At the r2SCAN meta-GGA level, Li7Ag5Se6 (C2) shows a magnetization M of 0.00 μ_B/atom.
At the HSE06 hybrid DFT level, Pb3Cl5F (Imm2) shows a magnetization M of 0.00 μ_B/atom.
According to r2SCAN+rVV10, KOsF6 (R-3) has a magnetization M of 0.00 μ_B/atom.
According to r2SCAN+rVV10, La6Si3Te14 (P3) has a magnetization M of 0.00 μ_B/atom.
At the DFT (PBE) level, MgIr (Pm-3m) shows a magnetization M of 0.00 μ_B/atom.
According to DFT (PBE), Rb3AuGe4 (Pmmn) has a magnetization M of 0.00 μ_B/atom.
At the r2SCAN meta-GGA level, Hf2NbV3Al3 (R-3m) shows a magnetization M of 0.00 μ_B/atom.
At the DFT (PBE) level, GeVO4 (I41md) shows a magnetization M of 0.00 μ_B/atom.
According to r2SCAN+rVV10, ordered CaMnSn0.5Ge0.5 (P4mm) has a magnetization M of 0.00 μ_B/atom.
At the DFT (PBE) level, jadeite-type NaAlGe2O6 (C2/c) shows a magnetization M of 0.00 μ_B/atom.
At the DFT (PBE) level, K2CuSb (Cmcm) shows a magnetization M of 0.00 μ_B/atom.
According to HSE06 hybrid DFT, GdAlWO6 (P-31c) has a magnetization M of 0.78 μ_B/atom.
According to r2SCAN meta-GGA, YTh2HO5 (P3m1) has a magnetization M of 0.00 μ_B/atom.
According to r2SCAN+U, cobalt dioxide (P-4m2) has a magnetization M of 0.00 μ_B/atom.
At the r2SCAN meta-GGA level, BeB7 (Ima2) shows a magnetization M of 0.00 μ_B/atom.
At the r2SCAN meta-GGA level, Eu2CoH6Cl (R-3m) shows a magnetization M of 1.40 μ_B/atom.